gas-phase atomization of TaF to Ta + F by ωB97M-V//ωB97X-D3(BJ) (remark: not checked against measurements; includes a large, rough spin-orbit shift; an atom's spin-orbit lowering may be too small) => bond cleavage energy at 0 K 5.91 eV
gas-phase dissociation AlH2(iPr) → AlH2 + iPr by CCSD(T)//ωB97X-D3(BJ) (remark: not checked against measurements) => bond cleavage energy at 0 K 3.05 eV
loss of OH from RhCl2(OH) to give RhCl2 in the gas phase by PBE0-D3(BJ)//ωB97X-D3(BJ) (remark: not checked against measurements; a ground state's spin is unsure) => bond cleavage energy at 0 K 2.10 eV
reaction TaCl<sub>3</sub>(OH)(g) → TaCl<sub>3</sub>(g) + OH(g) by PBE0-D3(BJ)//ωB97X-D3(BJ) (remark: not checked against measurements; a ground state's spin is unsure) => bond cleavage energy at 0 K 4.85 eV
gas-phase dissociation EtCOMe → CH3CHC(O)CH3 + H, parent molecule: 2-butanone by CCSD(T)//ωB97X-D3(BJ) (remark: not checked against measurements) => bond cleavage energy at 0 K 3.88 eV
reaction Ru(NH<sub>2</sub>)<sub>3</sub>(g) → Ru(NH<sub>2</sub>)<sub>2</sub>(g) + NH<sub>2</sub>(g) by ωB97M-V//ωB97X-D3(BJ) (remark: not checked against measurements; a ground state's spin is unsure) => bond cleavage energy at 0 K 3.27 eV
unimolecular gas-phase decomposition of Ni(NH<sub>3</sub>) to Ni + NH<sub>3</sub> by CCSD(T)//ωB97X-D3(BJ) (remark: not checked against measurements; a ground state's spin is unsure) => bond cleavage energy at 0 K 0.80 eV
the gas-phase dissociation ReOCl2 → ReOCl + Cl by PBE0-D3(BJ)//ωB97X-D3(BJ) (remark: not checked against measurements) => bond cleavage energy at 0 K 4.33 eV
the gas-phase dissociation Te(vinyl)Cl → Te(vinyl) + Cl by r2SCAN-D4//ωB97X-D3(BJ) (remark: not checked against measurements) => bond cleavage energy at 0 K 2.61 eV
gas-phase dissociation Mo(iPrCp)H2 → Mo(iPrCp)H + H by PBE0-D3(BJ)//ωB97X-D3(BJ) (remark: not checked against measurements; a ground state's spin is unsure) => bond cleavage energy at 0 K 2.73 eV
the gas-phase dissociation V(O)H2 → VH2 + O by CCSD(T)//ωB97X-D3(BJ) (remark: not checked against measurements; some of this molecule's thresholds have a large triples correction) => bond cleavage energy at 0 K 6.67 eV
gas-phase dissociation In(EtCp)Me → In(EtCp) + CH3 by ωB97M-V//ωB97X-D3(BJ) (remark: not checked against measurements) => bond cleavage energy at 0 K 0.24 eV
reaction SnH(NH<sub>2</sub>)<sub>3</sub>(g) → SnH(NH<sub>2</sub>)<sub>2</sub>(g) + NH<sub>2</sub>(g) by B2GP-PLYP-D3(BJ)//ωB97X-D3(BJ) (remark: not checked against measurements) => bond cleavage energy at 0 K 3.12 eV
the gas-phase dissociation NbO2F → NbO2 + F by r2SCAN-D4//ωB97X-D3(BJ) (remark: not checked against measurements) => bond cleavage energy at 0 K 6.08 eV
the gas-phase dissociation Zn(NEt2)2 → Zn(NEt2) + NEt2 by r2SCAN-D4//ωB97X-D3(BJ) (remark: not checked against measurements) => bond cleavage energy at 0 K 2.93 eV
cleavage of the PtBr(CO)<sub>2</sub>–Br bond in gas-phase PtBr<sub>2</sub>(CO)<sub>2</sub> by B2GP-PLYP-D3(BJ)//ωB97X-D3(BJ) (remark: not checked against measurements) => bond cleavage energy at 0 K 2.92 eV
gas-phase dissociation MoCpMe(CO) → MoCpMe + CO by r2SCAN-D4//ωB97X-D3(BJ) (remark: not checked against measurements; a ground state's spin is unsure) => bond cleavage energy at 0 K 1.94 eV
gas-phase dissociation SiMe(OEt)3 → SiMe(OEt)2 + OEt by PBE0-D3(BJ)//ωB97X-D3(BJ) (remark: not checked against measurements; a structure keeps a stray imaginary mode) => bond cleavage energy at 0 K 4.91 eV
reaction Si(NCO)<sub>2</sub>(g) → Si(NCO)(g) + NCO(g) by B2GP-PLYP-D3(BJ)//ωB97X-D3(BJ) (remark: not checked against measurements) => bond cleavage energy at 0 K 4.83 eV
the gas-phase dissociation Hf(tBu)Cl3 → Hf(tBu)Cl2 + Cl by ωB97M-V//ωB97X-D3(BJ) (remark: not checked against measurements) => bond cleavage energy at 0 K 5.43 eV
the gas-phase dissociation RhCp(CO)(OH2) → RhCp(OH2) + CO by r2SCAN-D4//ωB97X-D3(BJ) (remark: not checked against measurements) => bond cleavage energy at 0 K 2.48 eV
the gas-phase dissociation TaCl5(NMe3) → TaCl5 + NMe3 by r2SCAN-D4//ωB97X-D3(BJ) (remark: not checked against measurements) => bond cleavage energy at 0 K 0.98 eV
gas-phase dissociation tBuCl → CH3CClCH3 + CH3, parent molecule: tert-butyl chloride by ωB97M-V//ωB97X-D3(BJ) (remark: not checked against measurements) => bond cleavage energy at 0 K 3.69 eV
the gas-phase dissociation Zr(vinyl)Cl3 → ZrCl3 + C2H3 by B2GP-PLYP-D3(BJ)//ωB97X-D3(BJ) (remark: not checked against measurements) => bond cleavage energy at 0 K 3.46 eV